Computed values

fcc gold, (1 1 1) facet, t$_{film}$ = 4.7 Å by WC+SOC → density of states within about 0.2 eV of the Fermi level 0.331 states/eV per atom
ordered Mg$_{0.5}$Zn$_{0.5}$O (space group Cm, monoclinic), magnesium-site lithium (LiMg), -2% equibiaxial strain parallel to (10-10), Li doping level 25% by TASK → net spin moment of the cell 0.996 μB, largest spin moment on one atom 0.163 μB
NiClI (space group R3m) by revPBE (remark: doubtful: it includes the strain energy of another functional's geometry) → formation energy -0.26 eV/atom
ordered Zr$_{0.5}$Ti$_{0.5}$S$_{2}$ (space group P-3m1, trigonal), +1% biaxial strain in the (0001) plane by PBE+D3(BJ) → calculated gap between filled and empty levels 0.086 eV
Ta2 W1 (space group Fmmm, orthorhombic), (1 0 0) facet, t$_{film}$ = 4.8 Å by PBE (remark: doubtful: it includes the strain energy of another functional's geometry) → surface energy 3.08 J/m2
silicon ditelluride (space group I-42d, tetragonal), (1 1 0) facet, t$_{film}$ = 11.1 Å by PBE0@PBE → calculated band gap 2.29 eV
Y2Sc5InN8 (space group C222) by r2SCAN → formation energy -1.83 eV/atom
Al2 C2 Ta3 Ti1 (space group P3m1, trigonal), carbon-site nitrogen (NC) (next to 6 Ta), substituted fraction x = 1/8 by PBEsol → density of states within about 0.4 eV of the Fermi level 0.344 states/eV per atom
Ga2 Ge1 Mg1 N4 (space group Pmm2, orthorhombic), germanium-site indium (InGe), at a (001) biaxial strain of +2% (ordered structure's axes), site fraction 1/4 by PBEsol → lattice constant a 3.248 Å, lattice constant b 6.614 Å, lattice constant c 4.495 Å, mean distance from the doped site to its 4 nearest neighbours 2.123 Å, change in volume per atom 2.182 %
cobalt antimony sulfide (space group P2$_{1}$3, cubic), neutral antisite sulfur on the cobalt sublattice (SCo), 24-atom host supercell by LAK → net spin moment of the cell 0.993 μB, largest spin moment on one atom 0.328 μB
Al2B2SbP3 (space group Fmm2) by PBEsol → energy of mixing from AlBSb2 and AlBP2 in the P-4m2 structure 43.56 meV/atom
Br3 H2 K1 O1 (space group Pc, monoclinic) by PBEsol → lattice constant a 4.401 Å, lattice constant b 9.193 Å, lattice constant c 8.760 Å, density 3.033 g/cm³, mean distance to the nearest neighbour 1.859 Å, β of the conventional cell 113.5 °
Ga1 In1 Se1 Te1 (space group P3m1, trigonal) by HSE06@PBE → calculated smallest direct gap 0.915 eV
tetragonal stannous oxide, 2D slab, number of layers: 2 by PBE+D3(BJ) → electron affinity 3.48 eV [observed: SnO (P4/nmm): electron affinity = 3.8 eV (printed film about 4 nm thick, UPS)]
C2 Ga1 V1 (space group P6$_{3}$mc, hexagonal), (11-20) facet, t$_{film}$ = 6.6 Å by PBEsol → calculated smallest direct gap 0.438 eV
lithium hydride (space group R-3m, rhombohedral), neutral missing lithium atom (VLi), 54-atom supercell at -2.4% (111) epitaxial strain by PBEsol → mean outward shift of the defect site's first shell of neighbours 0.112 Å, largest shift of a host atom 0.112 Å
Ga1 N3 Y2 (space group P3m1, trigonal), neutral missing yttrium atom (VY) (site 1 of 4), 36-atom host supercell by PW91 → net spin moment of the cell 2.991 μB, largest spin moment on one atom 0.237 μB
Cd2ZnHgTe4 (space group Cm) by HSE06 (remark: doubtful: it includes the strain energy of another functional's geometry) → energy of mixing from CdHgTe2 and CdZnTe2 in the Cm structure 3.829 meV/atom
ordered Ga$_{0.5}$Al$_{0.5}$As (space group Cm, monoclinic) by MACE-MPA-0 (machine-learned potential) → formation energy -0.42 eV/atom
CuAl2-type AgIn$_{2}$, (1 0 1) facet, t$_{film}$ = 8.9 Å by r2SCAN (remark: doubtful: it includes the strain energy of another functional's geometry) → surface energy 0.52 J/m2
Co1 Ga1, thin film exposing the (110) face, approximately 12 Å thick, with Hf on the outermost Ga sites by PBEsol → magnetic moment 0.00 μB/atom
cubic magnesium germanide, neutral antisite germanium on the magnesium sublattice (GeMg), 24-atom host supercell by PBEsol → calculated gap between filled and empty levels 0.000 eV
ordered In$_{0.5}$Ga$_{0.5}$P (space group P3m1, trigonal) by PBEsol → lattice constant a 3.986 Å, lattice constant c 6.593 Å
I1 In2 Sb1 (space group P6$_{3}$mc, hexagonal), 2D slab, 1L nanosheet by HSE06@PBE → calculated smallest direct gap 1.433 eV